DFT results

Within DFT-LDA, rock salt GaN with Be on 4.17% of the cation sites and Ti on 4.17% of the cation sites (stress-free, one quasi-random Ga44Be2Ti2N48 cell) (remark: the same calculation in r2SCAN+rVV10 missed its lab check) is found to have an energy relative to the wurtzite phase of 806.7 meV per formula unit. Within r²SCAN, planar-constrained layered-hexagonal ZnO:Se (Se on 2.08% of anion sites) (fully relaxed Zn48O47Se supercell) (remark: not checked against measurements) is found to have an energy relative to the wurtzite phase of 129.5 meV per formula unit. Within DFT-LDA, h-BN-like Zn0.67Mg0.33O with 12.5% Y and 6.25% compensating vacancies on the cation sublattice, constrained to be planar (zero external stress, random alloy modelled by one Zn23Mg16Y6O48 SQS) (remark: not checked against measurements) is found to have an energy relative to the wurtzite phase of 15.9 meV per formula unit. rock salt-type GaN:Fe (4.17% of cations) (zero external stress, random alloy modelled by one Ga46Fe2N48 SQS) was studied in GGA-PBEsol (remark: the same calculation in r2SCAN+rVV10 missed its lab check; a structure wasn't relaxed in its final electronic state), where its energy relative to the wurtzite phase equals 826.4 meV per formula unit. sphalerite-type Al0.75Sc0.25N with Zn and Hf occupying 4.17% and 4.17% of the cation sublattice, respectively (zero external stress, random alloy modelled by one Al32Sc12Hf2Zn2N48 SQS) was studied in r²SCAN+rVV10 (remark: not checked against measurements), where its energy relative to the wurtzite phase equals 107.7 meV per formula unit. zinc blende AlN with Be on 16.7% of the cation sites and Zr on 16.7% of the cation sites (stress-free, one quasi-random Al32Be8Zr8N48 cell) was studied in DFT-LDA (remark: not checked against measurements; sensitive to the k-mesh or electronic state), where its energy relative to the wurtzite phase equals 61.5 meV per formula unit. Within DFT-LDA, rock salt AlN with In on 4.17% of the cation sites and Y on 4.17% of the cation sites (stress-free, one quasi-random Al44In2Y2N48 cell) (remark: the same calculation in r2SCAN+rVV10 missed its lab check) is found to have an energy relative to the wurtzite phase of 263.0 meV per formula unit. Within r²SCAN+rVV10, zinc-blende-type ZnO alloyed with Mn at a cation fraction of 8.33% (zero external stress, random alloy modelled by one Zn44Mn4O48 SQS) (remark: not checked against measurements; a structure has almost no gap, so the k-mesh may be too coarse) is found to have an energy relative to the wurtzite phase of 16.5 meV per formula unit. rock salt AlN with As on 2.08% of the anion sites (fully relaxed Al48N47As supercell) was studied in r²SCAN+rVV10 (remark: this method missed its lab check), where its energy relative to the wurtzite phase equals 366.1 meV per formula unit. sphalerite-type GaN with Li and Si occupying 4.17% and 8.33% of the cation sublattice, respectively (zero external stress, random alloy modelled by one Ga42Si4Li2N48 SQS) was studied in HSE06 on r²SCAN+rVV10 geometries (remark: not checked against measurements), where its energy relative to the wurtzite phase equals 47.1 meV per formula unit. Within GGA-PBEsol, (Li, Sc)-codoped ZnO in the rocksalt structure (4.17% and 4.17% of cation sites, respectively) (zero external stress, random alloy modelled by one Zn44Li2Sc2O48 SQS) (remark: the same calculation in r2SCAN+rVV10 missed its lab check) is found to have an energy relative to the wurtzite phase of 172.7 meV per formula unit. Within GGA-PBEsol, h-BN-like ZnO with 4.17% Al and 2.08% compensating vacancies on the cation sublattice, constrained to be planar (zero external stress, random alloy modelled by one Zn45Al2O48 SQS) (remark: not checked against measurements) is found to have an energy relative to the wurtzite phase of 104.9 meV per formula unit. Within GGA-PBEsol, rock salt AlN with P on 4.17% of the anion sites (fully relaxed Al48P2N46 supercell) (remark: the same calculation in r2SCAN+rVV10 missed its lab check) is found to have an energy relative to the wurtzite phase of 297.7 meV per formula unit. sphalerite-type AlN with Li and P occupying 4.17% and 4.17% of the cation sublattice, respectively (zero external stress, random alloy modelled by one Al44Li2P2N48 SQS) was studied in DFT-LDA (remark: not checked against measurements), where its energy relative to the wurtzite phase equals 72.5 meV per formula unit. zinc blende Al0.75Sc0.25N with P on 4.17% of the anion sites (stress-free, one quasi-random Al36Sc12P2N46 cell) was studied in DFT-LDA (remark: not checked against measurements), where its energy relative to the wurtzite phase equals 100.9 meV per formula unit. Within GGA-PBEsol, a rocksalt (RS) AlN supercell with substitutional doping of 2.08 Ca per 100 cations and 2.08 O per 100 anions (zero external stress, random alloy modelled by one Al47CaN47O SQS) (remark: the same calculation in r2SCAN+rVV10 missed its lab check) is found to have an energy relative to the wurtzite phase of 217.8 meV per formula unit.